{"compound": "amorphous InGaZnO4 (cooled at 3 K/ps)", "system": "O atom (neighbours Ga at 1.78 Å (which has 4 O), Zn at 2.02 Å (4 O), In at 2.18 Å (5 O); 2.22 Å from the defect) at an O vacancy (charge +2; the missing O was bonded to 2 In and 1 Ga; nearest metals In at 2.5 Å, In at 2.6 Å, Ga at 2.6 Å, Ga at 3.2 Å and Zn at 3.2 Å)", "method": "DFT (r2SCAN)", "remark": "such values missed their lab check; a learned potential made the glass", "nuclear quadrupole coupling constant C_Q of ¹⁷O [MHz]": 4.40, "electric field gradient asymmetry parameter": 0.60}